theta-Al2O3 [C2/m], vacancy of Al, charge -2, spin 1/2, on the Al site with 4 O at a mean 1.77 Å, about Cs symmetry, nucleus: Al with 4 O at 1.75 to 1.80 Å, 3.13 Å from the atom with the most spin, mean of 2 alike; r2SCAN on HSE06 geometries; quadrupole coupling constant CQ(²⁷Al): 5.50 MHz; site spin magnetisation (Voronoi-cell integration): -0.001 electrons